| Crystal | Symmetry | Functional | Theoretical bandgap [eV] |
|---|---|---|---|
| BaZn₂AgSi | I4mm, no. 107 | HSE06 | 0.00 |
| LuAg₂GaS₄ | I4̄, no. 82 | r2SCAN+D3(BJ)-ATM | 2.13 |